When C2H3AgClN (P21/m) is calculated with PBEsol+D3, the computed E_gap is 3.05 eV.
We ran HSE06 on Cu3TaS3Te (R3m) (+2% uniaxial deformation along [1-100], cell otherwise fixed) and found that its electron band mass is 1.08 m_0.
We ran MS2 on Ti3S4Te2 (P3m1) and found that its D(E) averaged from about 0.2 eV below to about 0.2 eV above E_F is 0.360 states/eV per atom.
When Li9Zn2 (C2/m) is calculated with PBEsol, the average volume per atom is 16.9 Å³/atom.